First-principles data

With PBEsol+D3(BJ), we obtain for CuAu-ordered AlGaN2 in P-4m2, #115 (1 + 1 superlattice) an average electron effective mass of 0.25 m_e.

Calculations on Li2NaRbSe4 in P-6m2, #187 (1 + 1 superlattice) with PBE+D3(BJ) yield an average electron effective mass of 0.56 m_e.